Within LAK on r2SCAN geometries, an O atom (bonded to 2 In, 1 Ga and 1 Zn; 2.77 Å from the defect) at interstitial H (charge -1; as H on metal; nearest metals In at 1.7 Å, Zn at 2.5 Å, Ga at 2.7 Å, Ga at 2.7 Å and Ga at 3.6 Å) in melt-quenched amorphous InGaZnO4 (quench rate 3 K/ps) (remark: such values missed their lab check; a learned potential made the glass; usually not the lowest form at this charge; includes a lasting rearrangement of the glass) is found to have a C_Q(¹⁷O) of 1.04 MHz.
Within DFT-LDA, calcium-doped tetragonal Hf0.5Zr0.5O2 (space group P42/nmc) with Ca on 3.12% of its cation sites and compensating vacancies on 1.56% of its O sites (clamped to the polar phase's (001) plane at 0% biaxial strain, in its own lowest orientation, one quasi-random Zr16Hf15CaO63 cell) (remark: the same calculation in r2SCAN+rVV10 missed its lab check) is found to have an energy above the polar Pca2_1 film of 31.9 meV per formula unit.
wz-AlN:Mg,Mo with 37.5% Mg and 12.5% Mo as percentages of all cation sites (stress-free, one quasi-random Al24Mg18Mo6N48 cell) was studied in HSE (remark: an electronic state is unsure), where its longitudinal sound velocity v33^D equals 7.49 km/s.
Bis(acetylacetonato)dioxomolybdenum adsorbed on a full inhibitor layer of (dimethylamino)trimethylsilane (bound by SiMe3(NMe2) → SiC5H14N* + ½ H2; 2.0 per nm²), less one molecule per cell, on Mo(110) (clean surface) (1.54 nm² cell) was studied in rev-vdW-DF2//r2SCAN+rVV10 (remark: not checked against measurements; its electronic state is in doubt), where its adsorption energy for molecular (undissociated) adsorption, negative if favourable equals -5.10 eV.